DFT results

Within r²SCAN, a 2D slab of SnGeS2Se2 is found to have an a of 3.636 angstrom, a cell parameter along the b axis of 6.307 angstrom and a thickness t measured between outermost atomic centres of 2.986 angstrom.